Relaxed structures from a DFT study of an ordered monolayer of the phosphonic acid C7H9O3P (R-PO(OH)2 → RPO3H* + ½ H2, R = benzyl) on bare Co(0001)

They can include metastable forms, forms that only their symmetry keeps from distorting, and reference structures, such as a clean host or a free molecule. Many lattices were held, and may come from another functional. Learned potentials proposed many of the starting structures, and made any amorphous part.

A slab (14 C, 32 Co, 16 H, 6 O and 2 P atoms, net moment 52.8 μB), relaxed in rev-vdW-DF2 with the first 16 atoms held:
70
Lattice="0 8.5332 0 -4.9267 0 0 0 0 36" pbc="T T F"
Co -2.463 1.422 1
Co 0 1.422 1
Co -3.695 3.555 1
Co -1.232 3.555 1
Co -2.463 5.689 1
Co 0 5.689 1
Co -3.695 7.822 1
Co -1.232 7.822 1
Co -3.695 0.711 3.001
Co -1.232 0.711 3.001
Co -2.463 2.844 3.001
Co 0 2.844 3.001
Co -3.695 4.978 3.001
Co -1.232 4.978 3.001
Co -2.463 7.111 3.001
Co 0 7.111 3.001
Co -2.458 1.417 5.037
Co -0.018 1.419 5.047
Co -3.698 3.567 5.02
Co -1.221 3.565 5.04
Co -2.446 5.685 5.047
Co -0.005 5.684 5.037
Co -3.692 7.833 5.021
Co -1.242 7.832 5.04
Co -2.44 2.859 6.924
Co -0.023 7.126 6.925
Co -3.708 0.733 6.968
Co -1.265 0.686 7.04
Co -4.89 2.845 6.966
Co -3.684 4.999 6.968
Co -1.201 4.953 7.041
Co -2.5 7.111 6.965
O -4.01 2.027 8.675
O -3.388 6.292 8.673
O -1.164 0.633 9.129
O -1.308 4.9 9.134
P -0.104 1.568 9.759
H -0.98 3.64 9.842
P -2.369 5.836 9.759
H -1.494 7.909 9.838
O -0.77 2.812 10.44
O -1.706 7.083 10.439
H -3.079 0.944 10.916
H -3.148 3.898 10.885
H -4.319 5.228 10.93
H -4.262 8.158 10.883
C -4.142 0.702 11.083
C -3.257 4.976 11.087
C -4.543 1.062 12.491
C -2.84 5.332 12.492
H -1.128 3.999 12.589
H -1.334 8.27 12.607
H -2.899 2.439 12.709
H -4.475 6.717 12.729
C -0.712 0.469 13.134
C -1.741 4.733 13.123
C -3.771 1.994 13.193
C -3.601 6.267 13.203
C -1.434 5.053 14.447
C -1.002 0.791 14.461
C -4.065 2.322 14.516
C -3.291 6.593 14.522
H -0.579 4.575 14.926
H -1.854 0.317 14.951
H -3.433 3.044 15.041
H -3.914 7.318 15.055
C -0.218 1.713 15.157
C -2.206 5.979 15.151
H -0.453 1.958 16.196
H -1.958 6.224 16.188

A slab (14 C, 32 Co, 16 H, 6 O and 2 P atoms, net moment 52.5 μB), relaxed in rev-vdW-DF2 with the first 16 atoms held:
70
Lattice="-9.8533 0 0 0 -4.2666 0 0 0 36" pbc="T T F"
Co -7.39 -2.844 1
Co -4.927 -2.844 1
Co -2.463 -2.844 1
Co 0 -2.844 1
Co -8.622 -0.711 1
Co -6.158 -0.711 1
Co -3.695 -0.711 1
Co -1.232 -0.711 1
Co -8.622 -3.555 3.001
Co -6.158 -3.555 3.001
Co -3.695 -3.555 3.001
Co -1.232 -3.555 3.001
Co -7.39 -1.422 3.001
Co -4.927 -1.422 3.001
Co -2.463 -1.422 3.001
Co 0 -1.422 3.001
Co -7.401 -2.836 5.038
Co -4.926 -2.836 5.022
Co -2.473 -2.837 5.039
Co 0 -2.836 5.022
Co -8.611 -0.711 5.046
Co -6.174 -0.72 5.031
Co -3.684 -0.712 5.047
Co -1.247 -0.72 5.032
Co -6.171 -3.549 6.925
Co -1.243 -3.549 6.925
Co -8.645 -3.557 6.965
Co -3.719 -3.558 6.966
Co -7.384 -1.453 7.042
Co -2.457 -1.454 7.042
Co -4.94 -1.4 6.955
Co -0.013 -1.4 6.955
O -9.477 -4.235 8.702
O -4.549 -4.24 8.704
O -7.573 -1.598 9.128
O -2.645 -1.604 9.129
H -7.517 -2.825 9.837
H -2.589 -2.834 9.839
P -3.582 -0.552 9.776
P -8.509 -0.544 9.774
O -7.626 -3.695 10.426
O -2.699 -3.702 10.429
H -9.74 -2.279 10.86
H -4.81 -2.289 10.86
H -5.58 -0.698 10.977
H -0.655 -0.688 10.974
C -9.549 -1.219 11.102
C -4.62 -1.229 11.104
H -7.385 -2.412 12.346
H -2.454 -2.424 12.341
C -4.117 -1.054 12.518
C -9.048 -1.042 12.517
H -5.693 -3.935 13.023
H -0.773 -3.924 13.017
C -7.93 -1.732 13.005
C -2.997 -1.744 13.002
C -9.749 -0.197 13.386
C -4.815 -0.208 13.389
C -7.54 -1.594 14.335
C -2.603 -1.606 14.331
H -1.732 -2.156 14.694
H -6.671 -2.144 14.701
C -9.363 -0.065 14.72
C -4.425 -0.077 14.722
C -8.257 -0.765 15.2
C -3.317 -0.777 15.199
H -4.986 -3.684 15.389
H -0.074 -3.673 15.385
H -7.95 -0.663 16.244
H -3.007 -0.675 16.242

A slab (14 C, 32 Co, 16 H, 6 O and 2 P atoms, net moment 52.9 μB), relaxed in rev-vdW-DF2 with the first 16 atoms held:
70
Lattice="0 8.5332 0 -4.9267 0 0 0 0 36" pbc="T T F"
Co -2.463 1.422 1
Co 0 1.422 1
Co -3.695 3.555 1
Co -1.232 3.555 1
Co -2.463 5.689 1
Co 0 5.689 1
Co -3.695 7.822 1
Co -1.232 7.822 1
Co -3.695 0.711 3.001
Co -1.232 0.711 3.001
Co -2.463 2.844 3.001
Co 0 2.844 3.001
Co -3.695 4.978 3.001
Co -1.232 4.978 3.001
Co -2.463 7.111 3.001
Co 0 7.111 3.001
Co -2.449 1.415 5.031
Co -0.014 1.425 5.048
Co -3.697 3.567 5.02
Co -1.223 3.567 5.04
Co -2.449 5.682 5.031
Co -0.014 5.692 5.048
Co -3.697 7.834 5.022
Co -1.223 7.833 5.04
Co -2.453 2.852 6.923
Co -2.453 7.118 6.923
Co -3.684 0.733 6.957
Co -1.243 0.681 7.042
Co -4.906 2.845 6.967
Co -1.242 4.948 7.044
Co -3.684 4.999 6.955
Co -4.904 7.112 6.97
O -4.084 2.163 8.703
O -4.089 6.443 8.712
O -1.06 0.531 9.13
O -1.055 4.796 9.129
P -0.122 1.583 9.776
H -1.113 3.568 9.841
P -0.128 5.856 9.779
H -1.126 7.836 9.843
O -1.006 2.698 10.429
O -1.023 6.964 10.429
H -3.827 4.121 10.867
H -3.819 8.379 10.859
H -3.043 1.434 10.965
H -3.051 5.709 10.974
C -4.003 0.907 11.099
C -4.012 5.183 11.107
H -1.246 3.992 12.351
H -1.231 8.248 12.352
C -4.5 1.092 12.514
C -4.511 5.364 12.521
C -0.69 0.403 13.006
H -2.925 2.484 13.004
C -0.702 4.675 13.009
H -2.933 6.75 13.019
C -3.801 1.946 13.376
C -3.81 6.212 13.388
C -1.084 0.553 14.334
C -1.096 4.818 14.338
H -1.953 0.005 14.703
C -4.191 2.089 14.708
H -1.965 4.268 14.704
C -4.199 6.348 14.721
C -0.372 1.393 15.192
C -0.38 5.65 15.201
H -3.632 2.756 15.369
H -3.638 7.01 15.386
H -0.683 1.507 16.234
H -0.69 5.756 16.244

A slab (14 C, 32 Co, 16 H, 6 O and 2 P atoms, net moment 52.5 μB), relaxed in rev-vdW-DF2 with the first 16 atoms held:
70
Lattice="-9.8533 0 0 0 -4.2666 0 0 0 36" pbc="T T F"
Co -7.39 -2.844 1
Co -4.927 -2.844 1
Co -2.463 -2.844 1
Co 0 -2.844 1
Co -8.622 -0.711 1
Co -6.158 -0.711 1
Co -3.695 -0.711 1
Co -1.232 -0.711 1
Co -8.622 -3.555 3.001
Co -6.158 -3.555 3.001
Co -3.695 -3.555 3.001
Co -1.232 -3.555 3.001
Co -7.39 -1.422 3.001
Co -4.927 -1.422 3.001
Co -2.463 -1.422 3.001
Co 0 -1.422 3.001
Co -7.401 -2.837 5.037
Co -4.925 -2.836 5.021
Co -2.473 -2.837 5.038
Co 0 -2.838 5.02
Co -8.61 -0.711 5.045
Co -6.173 -0.721 5.033
Co -3.684 -0.712 5.048
Co -1.247 -0.72 5.031
Co -6.17 -3.545 6.923
Co -1.242 -3.549 6.925
Co -8.645 -3.557 6.963
Co -3.718 -3.556 6.965
Co -7.384 -1.452 7.039
Co -2.457 -1.455 7.039
Co -4.939 -1.397 6.959
Co -0.013 -1.4 6.953
O -4.551 -4.257 8.693
O -9.476 -4.226 8.703
O -7.579 -1.602 9.119
O -2.641 -1.61 9.126
H -7.513 -2.833 9.832
H -2.591 -2.843 9.835
P -3.585 -0.562 9.77
P -8.509 -0.546 9.769
O -7.616 -3.702 10.419
O -2.709 -3.709 10.425
H -9.738 -2.28 10.855
H -4.81 -2.299 10.862
H -5.588 -0.711 10.961
H -0.654 -0.69 10.972
C -9.547 -1.22 11.098
C -4.627 -1.236 11.096
H -7.385 -2.421 12.332
H -2.464 -2.417 12.346
C -9.041 -1.044 12.511
C -4.126 -1.044 12.508
H -5.704 -3.921 12.997
H -0.759 -3.919 13.017
C -7.924 -1.739 12.993
C -3.005 -1.727 12.999
C -9.736 -0.196 13.382
C -4.824 -0.188 13.369
C -7.528 -1.603 14.322
C -2.607 -1.569 14.325
H -6.661 -2.158 14.685
H -1.736 -2.114 14.694
C -9.345 -0.067 14.715
C -4.43 -0.036 14.698
C -8.239 -0.772 15.191
C -3.319 -0.727 15.181
H -0.05 -3.673 15.383
H -4.99 -3.635 15.358
H -7.929 -0.673 16.234
H -3.005 -0.607 16.222

A slab (14 C, 40 Co, 16 H, 6 O and 2 P atoms, net moment 66.5 μB), relaxed in rev-vdW-DF2 with the first 20 atoms held:
78
Lattice="1.2316 10.6666 0 -4.9267 0 0 0 0 36" pbc="T T F"
Co -2.463 1.422 1
Co 0 1.422 1
Co -3.695 3.555 1
Co -1.232 3.555 1
Co -2.463 5.689 1
Co 0 5.689 1
Co -3.695 7.822 1
Co -1.232 7.822 1
Co -2.463 9.955 1
Co 0 9.955 1
Co -3.695 0.711 3.001
Co -1.232 0.711 3.001
Co -2.463 2.844 3.001
Co 0 2.844 3.001
Co -3.695 4.978 3.001
Co -1.232 4.978 3.001
Co -2.463 7.111 3.001
Co 0 7.111 3.001
Co -3.695 9.244 3.001
Co -1.232 9.244 3.001
Co -2.458 1.417 5
Co -0.008 1.419 5.007
Co -3.696 3.577 5.016
Co -1.229 3.572 5.005
Co -2.464 5.69 5.036
Co -2.463 9.93 5.04
Co 0.01 5.707 5.079
Co -3.712 7.837 5.072
Co -1.213 7.826 5.054
Co 0.01 9.964 5.079
Co -3.702 0.728 6.895
Co -2.48 2.834 6.895
Co 0.009 2.84 6.902
Co -2.468 7.111 6.933
Co -1.254 0.781 6.985
Co -1.232 4.929 6.963
Co -3.673 4.953 7.019
Co -1.226 9.25 6.998
Co -0.014 7.105 7.083
Co -3.679 9.273 7.06
O -1.403 1.095 8.982
O -3.655 4.795 9.139
O -0.179 6.926 9.095
O -3.632 9.631 9.119
O -1.19 4.557 9.16
H -2.188 4.79 9.331
O -1.165 9.423 9.381
H -2.157 9.698 9.433
P 0.007 5.519 9.635
P 0.062 10.401 9.636
H -4.429 1.918 10.093
H -3.495 7.679 10.617
H -2.624 3.286 11.05
C -4.149 1.772 11.141
C -0.078 5.49 11.437
C 0.232 10.592 11.422
C -3.256 7.341 11.63
C -3.136 2.565 11.691
H -0.096 4.427 11.732
H -1.065 5.918 11.696
H -1.966 0.317 11.786
H 0.343 9.575 11.835
C -4.8 0.806 11.923
H -1.797 8.889 11.926
C -3.912 6.228 12.175
C -2.294 8.029 12.374
C -2.768 2.423 13.029
C -4.408 0.66 13.265
H -1.97 3.041 13.449
C -3.566 5.813 13.47
C -1.963 7.616 13.665
C -3.41 1.463 13.817
H -4.064 4.94 13.902
H -3.666 10.566 13.882
C -2.6 6.498 14.209
H -1.199 8.15 14.236
H -3.122 1.328 14.863
H -2.342 6.157 15.215

A slab (14 C, 40 Co, 16 H, 6 O and 2 P atoms, net moment 65.7 μB), relaxed in rev-vdW-DF2 with the first 20 atoms held:
78
Lattice="-12.3166 0 0 0 -4.2666 0 0 0 36" pbc="T T F"
Co -9.853 -2.844 1
Co -7.39 -2.844 1
Co -4.927 -2.844 1
Co -2.463 -2.844 1
Co 0 -2.844 1
Co -11.085 -0.711 1
Co -8.622 -0.711 1
Co -6.158 -0.711 1
Co -3.695 -0.711 1
Co -1.232 -0.711 1
Co -11.085 -3.555 3.001
Co -8.622 -3.555 3.001
Co -6.158 -3.555 3.001
Co -3.695 -3.555 3.001
Co -1.232 -3.555 3.001
Co -9.853 -1.422 3.001
Co -7.39 -1.422 3.001
Co -4.927 -1.422 3.001
Co -2.463 -1.422 3.001
Co 0 -1.422 3.001
Co -9.861 -2.865 5.007
Co -4.942 -2.868 5.034
Co -2.453 -2.871 5.029
Co -11.1 -0.736 5.032
Co -8.611 -0.737 5.029
Co -3.702 -0.731 5.008
Co -7.371 -2.849 5.063
Co -0.022 -2.85 5.057
Co -6.18 -0.715 5.059
Co -1.213 -0.717 5.061
Co -11.066 -3.576 6.933
Co -8.639 -3.568 6.92
Co -3.695 -3.574 6.936
Co -9.855 -1.442 6.934
Co -4.908 -1.441 6.935
Co -2.481 -1.436 6.919
Co -1.262 -3.558 7.041
Co -12.285 -1.437 7.046
Co -7.422 -1.422 7.043
Co -6.128 -3.567 7.052
O -1.433 -3.647 9.035
O -5.8 -3.33 9.013
O -7.617 -1.514 9.036
O -11.939 -1.202 9.006
P -6.891 -2.633 9.836
H -1.755 -2.415 9.802
P -0.71 -0.504 9.832
H -7.937 -0.275 9.808
O -7.984 -3.655 10.341
O -1.806 -1.524 10.331
H -11.605 -3.247 10.922
H -5.493 -1.086 10.925
C -0.022 -3.981 11.301
C -6.207 -1.838 11.306
H -0.851 -3.401 11.737
H -3.554 -2.277 11.673
H -9.698 -0.179 11.721
H -7.045 -1.278 11.753
C -5.559 -2.723 12.337
C -11.719 -0.606 12.344
C -4.164 -2.819 12.401
C -10.327 -0.714 12.438
H -7.422 -3.334 13.247
H -1.29 -1.203 13.215
C -6.331 -3.396 13.294
C -0.2 -1.272 13.287
C -3.554 -3.555 13.419
H -2.463 -3.598 13.476
C -9.744 -1.453 13.47
H -8.655 -1.505 13.55
C -5.72 -4.139 14.306
C -11.934 -2.017 14.313
C -4.327 -4.216 14.375
C -10.543 -2.104 14.412
H -0.251 -2.532 15.039
H -6.334 -0.395 15.045
H -10.086 -2.687 15.215
H -3.848 -0.532 15.166

A slab (14 C, 40 Co, 16 H, 6 O and 2 P atoms, net moment 66 μB), relaxed in rev-vdW-DF2 with the first 20 atoms held:
78
Lattice="-7.39 -4.2666 0 1.2317 -6.3999 0 0 0 36" pbc="T T F"
Co -6.158 -9.244 1
Co -4.927 -7.111 1
Co -2.463 -7.111 1
Co -6.158 -4.978 1
Co -3.695 -4.978 1
Co -1.232 -4.978 1
Co -4.927 -2.844 1
Co -2.463 -2.844 1
Co 0 -2.844 1
Co -1.232 -0.711 1
Co -6.158 -7.822 3.001
Co -3.695 -7.822 3.001
Co -4.927 -5.689 3.001
Co -2.463 -5.689 3.001
Co 0 -5.689 3.001
Co -6.158 -3.555 3.001
Co -3.695 -3.555 3.001
Co -1.232 -3.555 3.001
Co -2.463 -1.422 3.001
Co 0 -1.422 3.001
Co -3.695 -9.229 5.014
Co -4.933 -7.127 5.047
Co -2.485 -7.09 5.041
Co -0.007 -7.09 5.022
Co -6.163 -4.975 5
Co -3.689 -4.974 5.036
Co -0.001 -2.858 5.045
Co -2.459 -2.843 5.028
Co -6.187 -9.23 5.052
Co -1.244 -4.982 5.093
Co -1.219 -7.812 6.918
Co -4.947 -5.682 6.926
Co -6.149 -3.574 6.908
Co -3.708 -3.549 6.941
Co 0.008 -1.406 6.914
Co -3.67 -7.851 6.993
Co -6.146 -7.801 7.031
Co 0.012 -5.715 7.039
Co -1.239 -3.52 7.008
Co -2.518 -5.675 7.051
O -3.567 -8.399 8.899
O -5.981 -7.52 9.073
O -0.106 -5.941 9.06
O -2.666 -5.54 9.086
O -1.093 -3.602 9.436
H -0.088 -3.362 9.436
P -1.313 -5.181 9.671
H -6.132 -10.003 9.793
P -4.81 -8.252 9.783
O -5.297 -9.674 10.291
H -4.03 -6.343 10.868
C -4.358 -7.321 11.257
C -1.151 -5.542 11.438
H -1.075 -6.644 11.48
H -2.665 -3.192 11.465
H -6.002 -5.189 11.605
H -3.47 -7.825 11.672
H -0.142 -5.165 11.701
C -5.454 -7.169 12.279
C -6.209 -5.989 12.321
C -2.806 -3.815 12.355
C -2.144 -5.045 12.459
H -5.158 -9.117 13.174
C -5.728 -8.185 13.208
H -4.125 -2.408 13.328
C 0.184 -1.557 13.286
H -0.391 -0.626 13.314
C -3.627 -3.376 13.397
C -2.34 -5.821 13.612
H -1.819 -6.78 13.703
C 0.669 -3.747 14.175
C -0.074 -2.564 14.218
C -3.82 -4.156 14.538
C -3.174 -5.39 14.642
H 0.467 -4.545 14.895
H -0.858 -2.437 14.969
H -4.476 -3.806 15.338
H -3.322 -6.018 15.524

A slab (14 C, 40 Co, 16 H, 6 O and 2 P atoms, net moment 66.4 μB), relaxed in rev-vdW-DF2 with the first 20 atoms held:
78
Lattice="1.2316 10.6666 0 -4.9267 0 0 0 0 36" pbc="T T F"
Co -2.463 1.422 1
Co 0 1.422 1
Co -3.695 3.555 1
Co -1.232 3.555 1
Co -2.463 5.689 1
Co 0 5.689 1
Co -3.695 7.822 1
Co -1.232 7.822 1
Co -2.463 9.955 1
Co 0 9.955 1
Co -3.695 0.711 3.001
Co -1.232 0.711 3.001
Co -2.463 2.844 3.001
Co 0 2.844 3.001
Co -3.695 4.978 3.001
Co -1.232 4.978 3.001
Co -2.463 7.111 3.001
Co 0 7.111 3.001
Co -3.695 9.244 3.001
Co -1.232 9.244 3.001
Co -2.455 1.427 5.011
Co 0.007 1.443 5.046
Co -2.462 5.675 5.044
Co -0.006 5.684 5.045
Co -3.694 7.837 5.028
Co -1.23 7.831 5.009
Co -2.475 9.953 5.043
Co 0.021 9.955 5.044
Co -3.706 3.568 5.055
Co -1.206 3.57 5.063
Co -3.664 0.714 6.939
Co -2.453 2.857 6.911
Co -2.459 7.129 6.921
Co -0.013 7.132 6.923
Co -1.221 0.718 6.956
Co -3.713 5.016 6.998
Co -1.252 5 7.044
Co -1.212 9.24 6.954
Co 0.02 2.816 7.065
Co -3.69 9.215 7.068
O -1.384 10.607 8.558
O -3.484 9.245 9.097
O 0.108 2.783 9.241
O -1.319 4.931 9.178
O -3.787 5.147 9.205
H -2.788 4.931 9.392
P -0.07 4.227 9.723
P -2.334 10.061 9.679
H -4.351 1.444 10.029
H -1.042 8.174 10.194
O -4.063 0.617 10.55
C -1.3 9.073 10.788
H -0.364 9.637 10.928
H -3.413 7.396 11.255
H -1.35 1.934 11.367
C 0.013 4.372 11.521
H 0.157 5.448 11.709
H -3.972 3.873 11.816
C -1.931 8.717 12.107
C -1.687 2.576 12.187
C -3.017 7.832 12.18
C -1.134 3.854 12.359
H -3.128 1.134 12.886
C -2.68 2.112 13.057
H -0.554 9.926 13.248
C -1.422 9.263 13.293
C -1.619 4.656 13.404
C -3.582 7.517 13.415
H -1.23 5.669 13.533
H 0.5 6.829 13.468
C -3.123 2.904 14.118
C -2.595 4.185 14.283
C -1.991 8.948 14.529
C -3.078 8.075 14.592
H -3.899 2.534 14.791
H -2.952 4.832 15.089
H -1.578 9.383 15.443
H -3.532 7.827 15.555

A slab (14 C, 40 Co, 16 H, 6 O and 2 P atoms, net moment 66.4 μB), relaxed in rev-vdW-DF2 with the first 20 atoms held:
78
Lattice="1.2316 10.6666 0 -4.9267 0 0 0 0 36" pbc="T T F"
Co -2.463 1.422 1
Co 0 1.422 1
Co -3.695 3.555 1
Co -1.232 3.555 1
Co -2.463 5.689 1
Co 0 5.689 1
Co -3.695 7.822 1
Co -1.232 7.822 1
Co -2.463 9.955 1
Co 0 9.955 1
Co -3.695 0.711 3.001
Co -1.232 0.711 3.001
Co -2.463 2.844 3.001
Co 0 2.844 3.001
Co -3.695 4.978 3.001
Co -1.232 4.978 3.001
Co -2.463 7.111 3.001
Co 0 7.111 3.001
Co -3.695 9.244 3.001
Co -1.232 9.244 3.001
Co -3.697 3.541 5.043
Co -1.222 3.551 5.049
Co -2.458 5.697 5.01
Co 0.006 5.701 5.022
Co -3.7 7.819 5.035
Co -1.213 7.82 5.046
Co -2.463 9.959 5.01
Co -0.007 9.975 5.045
Co -2.448 1.435 5.055
Co -0.022 1.434 5.064
Co -3.708 0.72 6.912
Co -3.678 4.995 6.917
Co -1.221 4.995 6.925
Co -3.706 9.254 6.935
Co -2.455 2.882 7.002
Co 0.014 2.866 7.049
Co -2.459 7.11 6.97
Co 0.027 7.084 7.034
Co -1.268 9.242 6.955
Co -1.255 0.682 7.062
O -2.192 8.407 8.623
O -0.037 7.077 9.03
O -1.393 0.649 9.183
O 0.04 2.787 9.236
O -2.417 3.016 9.212
H -3.416 2.798 9.4
P -1.224 2.074 9.727
P -1.16 7.884 9.679
H -0.422 9.958 9.978
H -2.481 6.043 10.285
O -0.619 9.112 10.511
H -0.044 5.019 10.662
H -4.503 0.042 10.938
C -2.041 6.865 10.881
H -2.88 7.459 11.281
C -1.405 2.117 11.521
H -2.42 1.717 11.716
C -0.16 5.381 11.689
H -1.434 3.191 11.78
C -4.491 0.376 11.981
C -1.142 6.343 11.974
C -0.405 1.412 12.409
H -3.496 4.147 12.465
H -1.709 9.648 12.516
C -4.253 4.9 12.699
C -2.385 10.422 12.881
C -1.269 6.808 13.289
H -2.045 7.54 13.528
C -0.351 1.807 13.756
C 0.544 5.373 14.008
H -1 2.619 14.098
C -3.574 0.156 14.216
C -0.43 6.329 14.299
C -4.41 1.187 14.653
H -3.723 4.997 14.794
H -1.647 10.343 14.909
H -0.544 6.703 15.32
H -4.383 1.515 15.695

A slab (7 C, 24 Co, 8 H, 3 O and 1 P atoms, net moment 39.8 μB), relaxed in rev-vdW-DF2 with the first 12 atoms held:
43
Lattice="-1.2317 6.3999 0 -4.9267 0 0 0 0 36" pbc="T T F"
Co -4.927 1.422 1
Co -2.463 1.422 1
Co -3.695 3.555 1
Co -1.232 3.555 1
Co -4.927 5.689 1
Co -2.463 5.689 1
Co -3.695 0.711 3.001
Co -1.232 0.711 3.001
Co -4.927 2.844 3.001
Co -2.463 2.844 3.001
Co -3.695 4.978 3.001
Co -1.232 4.978 3.001
Co -4.913 1.412 5.045
Co -2.469 1.405 5.042
Co -3.694 3.558 5.01
Co -1.23 3.566 5.023
Co -2.451 5.692 5.045
Co -4.943 5.694 5.064
Co -2.474 2.843 6.924
Co -4.919 2.857 6.929
Co -3.706 4.97 6.929
Co -1.223 0.75 6.972
Co -1.261 4.942 7.03
Co -3.676 0.717 7.053
O -1.535 4.914 9.009
O -3.611 0.539 9.126
O -1.121 0.92 9.421
H -2.107 0.631 9.462
P -6.113 6.25 9.664
H -4.712 3.887 10.095
H -2.921 2.432 10.947
C -4.332 4.049 11.108
C -5.961 6.013 11.443
C -3.334 3.203 11.602
H -2.011 5.619 11.78
H -4.615 0.613 11.897
C -4.847 5.088 11.9
C -2.852 3.361 12.903
C -4.338 5.251 13.199
H -2.065 2.704 13.283
C -3.36 4.39 13.702
H -4.72 6.063 13.825
H -2.981 4.536 14.716

A slab (7 C, 24 Co, 8 H, 3 O and 1 P atoms, net moment 39.9 μB), relaxed in rev-vdW-DF2 with the first 12 atoms held:
43
Lattice="-1.2317 6.3999 0 -4.9267 0 0 0 0 36" pbc="T T F"
Co -4.927 1.422 1
Co -2.463 1.422 1
Co -3.695 3.555 1
Co -1.232 3.555 1
Co -4.927 5.689 1
Co -2.463 5.689 1
Co -3.695 0.711 3.001
Co -1.232 0.711 3.001
Co -4.927 2.844 3.001
Co -2.463 2.844 3.001
Co -3.695 4.978 3.001
Co -1.232 4.978 3.001
Co -4.929 1.438 5.035
Co -2.463 1.415 5.015
Co -3.704 3.546 5.038
Co -4.949 5.679 5.043
Co -2.45 5.674 5.039
Co -1.215 3.561 5.079
Co -3.686 0.699 6.938
Co -1.24 0.713 6.934
Co -2.457 2.829 6.941
Co -3.705 4.989 6.933
Co -4.898 2.816 7.046
Co -1.258 4.992 7.089
O -4.64 2.829 9.002
O -1.382 4.804 9.147
H -2.94 4.897 9.635
P -5.078 4.091 9.753
O -3.904 5.165 9.816
H -4.331 1.208 10.869
H -1.469 2.983 11.359
C -5.503 3.628 11.45
C -3.927 1.663 11.777
H -0.886 4.545 11.978
H -2.545 0.051 12.127
C -4.402 2.916 12.201
C -2.922 1.009 12.494
C -3.851 3.489 13.355
C -2.385 1.586 13.649
H -4.218 4.461 13.699
C -2.854 2.829 14.078
H -1.589 1.078 14.199
H -2.438 3.292 14.976

A slab (7 C, 24 Co, 8 H, 3 O and 1 P atoms, net moment 39.5 μB), relaxed in rev-vdW-DF2 with the first 12 atoms held:
43
Lattice="-7.39 0 0 0 -4.2666 0 0 0 36" pbc="T T F"
Co -4.927 -2.844 1
Co -2.463 -2.844 1
Co 0 -2.844 1
Co -6.158 -0.711 1
Co -3.695 -0.711 1
Co -1.232 -0.711 1
Co -6.158 -3.555 3.001
Co -3.695 -3.555 3.001
Co -1.232 -3.555 3.001
Co -4.927 -1.422 3.001
Co -2.463 -1.422 3.001
Co 0 -1.422 3.001
Co -0.017 -2.861 5.028
Co -4.924 -2.847 5.034
Co -6.16 -0.719 5.022
Co -3.693 -0.705 5.048
Co -1.245 -0.708 5.044
Co -2.45 -2.85 5.07
Co -6.164 -3.564 6.947
Co -7.378 -1.458 6.933
Co -3.733 -3.525 6.998
Co -4.965 -1.399 6.967
Co -2.479 -1.429 6.991
Co -1.196 -3.61 7.055
O -3.297 -2.171 8.74
O -1.383 -3.812 9.106
P -2.306 -2.767 9.778
H -1.303 -0.8 9.862
O -1.427 -1.656 10.446
H -5.773 -2.601 10.642
H -3.879 -0.038 10.633
C -3.237 -3.545 11.113
C -5.346 -2.222 11.577
H -2.51 -4.088 11.736
C -4.048 -2.595 11.953
H -7.118 -1.114 12.093
C -6.105 -1.385 12.398
C -3.522 -2.107 13.157
H -2.51 -2.398 13.456
C -5.576 -0.911 13.601
C -4.281 -1.271 13.978
H -6.167 -0.246 14.236
H -3.858 -0.897 14.913
